[PBEsol ΔSCF on r2SCAN geometries] beta-silicon nitride, complex formed by C on the Si site and O on the N site (C_Si–O_N), charge +1, on the N site with 3 Si at 1.73 Å, atom: N with 1 C at 1.40 Å and 2 Si at 1.81 to 1.84 Å, 1.4 Å from the defect (remark: such values missed their lab check): N 1s core-level shift relative to the same site in the perfect crystal = 1.70 eV, N 1s core-level shift with respect to the site-averaged pristine bulk value = 1.79 eV
[ωB97M-V/SMD//B3LYP-D4] aqueous cleavage of the Si-Si bond of Si(OSiH3)3-SiH3 (a cluster model of silicon under its native oxide) by F⁻, 1 M etchant, 3 more waters treated explicitly, associative channel (remark: this method missed its lab check): E_elec(PC) rel. to isolated reactants = -167.2 kJ/mol
[ωB97M-V//ωB97X-D3(BJ)] gaseous HfCl3(OtBu), name: (tert-butoxo)trichlorohafnium: oxygen 2p content of the orbital vacated by vertical electron removal = 46 %, carbon 2p content of the orbital vacated by vertical electron removal = 28 %, chlorine 3p content of the orbital vacated by vertical electron removal = 14 %, hydrogen 1s content of the orbital vacated by vertical electron removal = 5 %, rms radius of the orbital vacated by ionization without geometry relaxation = 2.1 Å
[r²SCAN] amorphous Ga-Zn oxide (Ga:Zn = 2:1), O atom (bonded to 1 Ga and 2 Zn; 3.39 Å from the defect) at an O vacancy holding two H (charge 0; as two H on metals; the missing O was bonded to 3 Ga; nearest metals Ga at 1.6 Å, Ga at 2.2 Å, Ga at 3.1 Å, Zn at 3.2 Å and Ga at 3.3 Å) (remark: such values missed their lab check; a learned potential made the glass): ¹⁷O NMR quadrupolar coupling parameter C_Q = 2.86 MHz, asymmetry ηQ of the quadrupole coupling tensor = 0.78
[LAK] YAuSi (yttrium gold silicide) (P63/mmc), crystal structure from r2SCAN: Fermi velocity averaged over the Fermi surface = 5.51 ×10⁵ m/s
[PBE0-D3(BJ)//ωB97X-D3(BJ)] unimolecular gas-phase decomposition of Y(NH2)2 to Y(NH2) + NH2 (remark: not checked against measurements): BDE(0 K) = 3.76 eV
[harmonic transition-state theory on r2SCAN+rVV10//rev-vdW-DF2] reaction Hacac* → acac* + H* on Sc/Si-terminated ScSi(010) (axes c < a < b), Hacac: acetylacetone (enol), acac: acetylacetonate (remark: the same calculation in rev-vdW-DF2 missed its lab check on barriers; the program warned about an electronic state): log₁₀ of the forward rate constant kf (s⁻¹) at 200 °C = 5.6, log₁₀ of the forward rate constant kf (s⁻¹) at 300 °C = 6.9, log₁₀ of the forward rate constant kf (s⁻¹) at 400 °C = 7.8, log10(k_rev/s⁻¹) at 300 °C, per site at unit coverages = -1.5, log10 of the probability of reaction per surface impingement from the gas at 300 °C = 0.0
[RPBE ΔSCF on r2SCAN+rVV10 geometries] bare NiAl(110), surface Al atom (bonded to 6 Ni and 4 Al, and to Cl of the adsorbate; level with the adsorbate-free surface's top heavy atom; one of 2 alike) beside reacted SOCl2 (split into OS (on Al and Ni) and 2 × Cl (on Al and Ni)), coverage 1.08 per nm² (remark: its lab check passed, but had no case like this; its calibration, in a metal, may not carry over; other products may be lower): Al 2p3/2 binding energy (referenced to the Fermi level, calibrated to one measured line) = 72.63 eV
[r²SCAN] hexagonal close-packed ruthenium, interstitial F atom (F_i), in the energetically most favorable arrangement on its migration route (remark: the same calculation in PBEsol missed its lab check): P_min, lowest principal value of the elastic dipole tensor Pij (P > 0 for expansion) = 24.4 eV, intermediate principal elastic dipole component (sign convention: positive = expansive) = 24.4 eV, P1 (elastic dipole principal values ordered P1 ≥ P2 ≥ P3, positive for dilatation of the crystal) = 38.0 eV
[r2SCAN ΔSCF on r2SCAN+rVV10 geometries] (101) surface of α-cristobalite SiO2 with a single-silanol density of 4.9 nm⁻², C atom (in CH4Cl2HfN; bonded to 3 H and N) of the adsorbed product of the step O-HfCl3* + MeNH2 → O-HfCl2(NHMe)* + HCl (earlier: HfCl4 binds at O-H and loses Cl as HCl), surface coverage 0.61 nm⁻² (remark: its lab check passed, but had no case like this; the product may have lower forms): carbon 1s ionisation energy referred to the adsorbate-free surface's vacuum level after calibration against a single measured line = 291.10 eV
[ωB97X-D3(BJ)] gaseous InMe(tBu)⁺, singlet, cation of: (tert-butyl)(methyl)indium: In partial atomic charge (Hirshfeld) = 0.86 e, methyl ligand Hirshfeld charge q(Me) = 0.00 e, net Hirshfeld charge on the tert-butyl fragment = 0.14 e
[PBEsol] adsorbed Cu 3-mer on O-modified Mo(110) (2×1 adlayer, θ = 1/2, threefold-coordinated sites), most stable configuration found, no reaction with the surface (remark: the same calculation in r2SCAN+rVV10 missed its lab check): per-atom dissociation energy of the supported cluster into isolated adatoms = 0.28 eV, formation energy per atom relative to the bulk metal = 0.79 eV, energy released per atom on forming the adsorbed cluster from free gas-phase atoms (positive if exothermic) = 3.29 eV